Calculated properties

Ca2SnO4 in P-62m was studied in DFT (r2SCAN), where its ΔEf equals -2.69 eV per atom.
Within DFT (r2SCAN), La2AcTaNb2O12 in Cmc21 is found to have a net spin moment of 0.00 μB per atom.
Within hybrid DFT (HSE06), ZnThN2 in P4/mmm is found to have a net spin moment of 0.00 μB per atom.
BaZnSiO4 in P63 was studied in r²SCAN+rVV10, where its mass density equals 4.76 g/cm^3 and its atomisation energy per atom equals 5.71 eV per atom.
rhombohedral perovskite LaCuO3 was studied in DFT (r2SCAN), where its bulk modulus equals 176 GPa.
Within DFT-PBEsol, the (001) face of NaTlS in Pnma is found to have a surface energy γ of 0.21 J/m2.
The (01-12) face of Tl3TeO6 in R3 was studied in DFT (r2SCAN), where its surface energy γ equals 0.25 J/m2.
The (100) face of Ra2Sr4Ge3N4 in Ccce was studied in DFT (r2SCAN), where its surface energy γ equals 0.24 J/m2.
Within r²SCAN+U, GdNi2O4 in P21/c is found to have a mass density of 7.66 g/cm^3.
Within DFT (r2SCAN), In2Ge2O7 in Fd-3m is found to have a mass density of 7.00 g/cm^3, an energy relative to competing phases of -8 meV/atom and an atomisation energy per atom of 4.79 eV per atom.
MgHfAlB6 in P6mm was studied in DFT (r2SCAN), where its average volume per atom equals 9.3 Å3/atom.
Within DFT (r2SCAN), K2Mg2Zn15 in R-3m is found to have a bulk modulus of 56 GPa.